- Ru6Al4SiGe (C2/m, No. 12): WC (remark: doubtful: it includes the strain energy of another functional's geometry) excess enthalpy over a mechanical mixture of Cmmm Ru3Al2Si and Cmmm Ru3Al2Ge 2.648 meV per atom
- Nb3N2 (R-3c, No. 167): PBEsol+DMFT largest long-lived d-shell local moment in the paramagnetic state 0.076 μ_B, highest instantaneous on-site magnetic moment of the d electrons 1.646 μ_B, quasi-particle mass in units of the bare band mass 1.093
- RuCoNi2(10-10) surface (R-3m, No. 166), 5.9 Å thin film: optPBE-vdW E_vac − E_F 4.96 eV
- Ba4GaGe7 (P-6m2): MACE-MPA-0 (machine-learned potential) bulk modulus 40 GPa